Simulation summary

At the r2SCAN+U level, Mg11CoMo12O48 (space group C2) shows a shear modulus of elasticity of 4 GPa and a Young's modulus of elasticity of 12 GPa.
According to r2SCAN+U, rhombohedral NiCr2GeO6 (space group R3, rhombohedral) has a crystal density of 5.73 g cm⁻³ and a signed distance to the hull of all other phases (positive above) of 32 meV per atom.